Calculated properties

r2SCAN predicts that antiperovskite Co₃SnC [Pm3̄m, #221] has a volume of 11.2 Å³/atom.